MACE-MPA-0 (machine-learned potential) predicts that Bi2InO4F in C2/m, #12 ((001) plane strained biaxially by +1.6%) has a total energy per atom referenced to zero strain of 3.601 meV/atom and an average in-plane normal stress (+ tensile, − compressive) of 2.384 GPa.

MACE-MPA-0 (machine-learned potential) predicts that BaLaMn2S5 in P4/mmm, #123 ((001) plane strained biaxially by -1.5%) has a total energy per atom referenced to zero strain of 4.879 meV/atom and an average in-plane normal stress (+ tensile, − compressive) of -2.257 GPa.

MACE-MPA-0 (machine-learned potential) predicts that Co3Ge2S2 in R-3m (+6.75% shear strain between [0001] and [1-100]) has a total energy per atom referenced to zero strain of 13.88 meV/atom and a shear stress component of 4.540 GPa.

rVV10 predicts that C14H12N2O4 in P-1, #2 ((001) plane strained biaxially by +1.6%) has a total energy per atom referenced to zero strain of 0.156 meV/atom and an average in-plane normal stress (+ tensile, − compressive) of 0.156 GPa.

non-SCC DFTB (tight binding) predicts that α-quartz SiO2 in P3221 (+3% shear strain between [0001] and [11-20]) has a total energy per atom referenced to zero strain of 1.617 meV/atom and a shear stress component of 1.387 GPa.

r²SCAN gives tungsten trioxide in P-42_1m, #113 (-2.4% strain along the [001] axis, no transverse cell relaxation) a total energy per atom referenced to zero strain of 6.475 meV/atom and a uniaxial stress (tension positive) of -5.933 GPa.

PET-OMat-S (machine-learned potential) gives Co3RuAg6Cu6 in Pm, #6 (uniaxial [100] strain of +1%) a total energy per atom referenced to zero strain of 0.504 meV/atom and a uniaxial stress (tension positive) of 1.152 GPa.

r²SCAN predicts that InGaMgO4 in R3m (+1.6% biaxial strain in the (0001) plane) has a total energy per atom referenced to zero strain of 5.105 meV/atom and an average in-plane normal stress (+ tensile, − compressive) of 4.455 GPa.